Within r²SCAN, SrCuTeO6 (P312) is found to have a volume per atom of 14 Å³/atom.